r2SCAN run on monoclinic HfZrO4 (#7), C_O center, polar orthorhombic phase, alternating Hf and Zr (001) planes, -2 charge state, 4-fold coordinated O site, C1 symmetry finished: mean distance from C to 2 Hf neighbours (for the defect's C) = 2.118 Å, net spin moment = 0 μB